DFT results

Within r2SCAN ΔSCF, an O atom (neighbours Zn at 1.91 Å (which has 4 O), In at 2.06 Å (5 O), In at 2.10 Å (5 O); 2.82 Å from the defect) at interstitial H (charge -1; as H on metal; nearest metals Zn at 1.6 Å, In at 2.0 Å, Ga at 2.9 Å, Ga at 3.1 Å and In at 3.3 Å) in amorphous InGaZnO4 of low density (5.24 g/cm³) (remark: not checked against measurements; a learned potential made the glass; usually not the lowest form at this charge; without the cell's charged background, about 0.2 eV higher per unit of positive charge) is found to have a core-level O 1s binding-energy shift (relative to its element's mean in the defect-free film) of -1.46 eV.